| Crystal | Space group | Theory | Calculated energy gap [eV] |
|---|---|---|---|
| C₂H₃AgClN | P2₁/m, no. 11 | r²SCAN+D3(BJ) | 3.45 |